Simulation summary

C49 Si2Zr, element: Si | r2SCAN, initial state alone | site-averaged Si 2p3/2 BE (initial-state approximation) 99.48 eV | range of initial-state Si 2p3/2 binding energies across sites 0.15 eV
BaMg2O3 (Immm) | r2SCAN+rVV10 | incompressibility 120 GPa
Cd2MgTe3 (#9) | r2SCAN meta-GGA | net spin moment 0.0 Bohr magnetons per atom
Al5Sr (#191), (10-11) face | r2SCAN+rVV10 | vacuum work function 4.1 eV
LiScO2 (I41/amd) | DD-r2SCANH | computed energy gap 6.9 eV
Cd24Zn7NiO32 (Cm) | HSE06 hybrid DFT | computed energy gap 0.5 eV
In2Mg2S5 (#164), (0001) face | r2SCAN+rVV10 | γ_surf 0.1 J/m^2
Sb4V3 (#12) | DFT (PBEsol) | volume per atom 20 A^3/atom